Calculated properties

| crystal | case | theory | remark | mean length of the stretching bonds [Å] |
|---|---|---|---|---|
| amorphous SiO2 with 4.1 OH per nm² | band of the symmetric Si-O stretch of O bonded to C and Si (mixed with the symmetric Si-O stretch of O bonded to two Si; one mode per cell) at the reacting site after the step O-H* + SiPh(OMe)3 → O-SiPh(OMe)2* + MeOH, 1.5 nm² cell | rev-vdW-DF2 | one small patch, and a learned potential made the glass; the product may have lower forms | 1.661 |